Computed values

Calculations on CaSn2N2 (space group R-3m) with vdW-DF2 yield a min. optical phonon freq. at Γ (imag. as negative) of 55.05 1/cm.

Calculations on TaAl2C3 (space group P-3m1, trigonal) (-2% biaxial strain parallel to (10-10)) with r²SCAN yield a min. optical phonon freq. at Γ (imag. as negative) of 74.24 1/cm.

With PET-OMAD-S+D3(BJ) (machine-learned potential), we obtain for cinnabar (HgS) (space group P3221, trigonal) (+2% biaxial strain parallel to (0001)) a min. optical phonon freq. at Γ (imag. as negative) of 35.03 1/cm.

Calculations on BaSi2 (space group P4332) (+1.5% uniaxial strain along [001]) with HSE yield a min. optical phonon freq. at Γ (imag. as negative) of 55.80 1/cm.

Calculations on InSbS3 (space group Cmc21) with r²SCAN+D3(BJ) yield a min. optical phonon freq. at Γ (imag. as negative) of 30.15 1/cm.

Calculations on Nb2YK3O8 (space group P-3m1, trigonal) with r²SCAN yield a min. optical phonon freq. at Γ (imag. as negative) of -27.00 1/cm, an average high-frequency dielectric constant of 3.058, a zero-frequency electronic refractive index (directional average) of 1.749 and a double refraction (ne − no) of 0.033.

With r²SCAN+D3(BJ), we obtain for TiF (space group R-3m, rhombohedral) (-2% biaxial strain parallel to (0001)) a min. optical phonon freq. at Γ (imag. as negative) of 127.9 1/cm.

Calculations on SnCoBa2 (space group R3m, rhombohedral) with HSE yield a min. optical phonon freq. at Γ (imag. as negative) of 57.65 1/cm.

With SevenNet-0 (machine-learned potential), we obtain for Ba2Pd2SiGe5 (space group Amm2) (+2.4% shear strain between [010] and [100]) a min. optical phonon freq. at Γ (imag. as negative) of 42.45 1/cm.

With Stillinger-Weber (force field), we obtain for HgZn3S2Se2 (space group Pm) (+2% uniaxial strain along [100]) a min. optical phonon freq. at Γ (imag. as negative) of 66.15 1/cm.

Calculations on Ga7InSe6S2 (space group P3m1, trigonal) (-1% strain applied along the [11-20] axis) with rVV10 yield a min. optical phonon freq. at Γ (imag. as negative) of 12.54 1/cm.

Calculations on Al4CuCaGe2 (space group R-3m, rhombohedral) with GGA-PBEsol yield a min. optical phonon freq. at Γ (imag. as negative) of 82.44 1/cm.

Calculations on CuCaSb (space group P63/mmc, hexagonal) (keeping the CaCuAs lattice) with AM05 yield a min. optical phonon freq. at Γ (imag. as negative) of -59.39 1/cm.

Calculations on AlB2-type ScB2 (+1.6% biaxial strain parallel to (0001)) with PET-OMat-S (machine-learned potential) yield a min. optical phonon freq. at Γ (imag. as negative) of 397.9 1/cm.

With GGA-PBEsol, we obtain for AgSb3O6 (space group P2/m, monoclinic) (keeping the AgBi3O6 lattice) a min. optical phonon freq. at Γ (imag. as negative) of -118.8 1/cm.

With GGA-PBEsol, we obtain for GaInNSb (space group P21/m, monoclinic) a min. optical phonon freq. at Γ (imag. as negative) of -297.9 1/cm.

With HSE, we obtain for CdSe (space group Fm-3m, cubic) (+2% biaxial strain in (001), no Poisson relaxation) a min. optical phonon freq. at Γ (imag. as negative) of 43.12 1/cm.

Calculations on CdZnSSe (space group Pmc21, orthorhombic) with GGA-PBEsol yield a min. optical phonon freq. at Γ (imag. as negative) of 43.53 1/cm.

With HSE, we obtain for Ga2Mo2LaC (space group P4/mmm, tetragonal) (keeping the LaMo2Si2C lattice) a min. optical phonon freq. at Γ (imag. as negative) of 139.1 1/cm.

Calculations on AsTe3 (space group Pmmm) (on the lattice of SbTe3) with PET-MAD-S 1.6 (machine-learned potential) yield a min. optical phonon freq. at Γ (imag. as negative) of -89.33 1/cm.

In the lab, unstrained NbKO3 (Amm2) shows an electronic permittivity of 4.69. In the lab, unstrained NbKO3 (amorphous) shows a refractive index of 2.119 (barrier layer amorphised by He ion implantation, waveguide mode profiling). With GGA-PBEsol, we obtain for rhombohedral perovskite NbKO3 (+2% biaxial strain parallel to (11-20)) a min. optical phonon freq. at Γ (imag. as negative) of 155.5 1/cm, an average high-frequency dielectric constant of 5.264 and a zero-frequency electronic refractive index (directional average) of 2.294.

Calculations on AsSeCl (space group P3m1, trigonal) (+3% biaxial strain in (0001), no Poisson relaxation) with HSE06+D3 yield a min. optical phonon freq. at Γ (imag. as negative) of 58.60 1/cm.

With optB88-vdW, we obtain for Hg2SSe (space group I41/amd, tetragonal) (at p = 2 GPa) a min. optical phonon freq. at Γ (imag. as negative) of 29.03 1/cm.

With GGA-PBEsol, we obtain for GaLaSe2 (space group P21, monoclinic) a min. optical phonon freq. at Γ (imag. as negative) of 20.82 1/cm.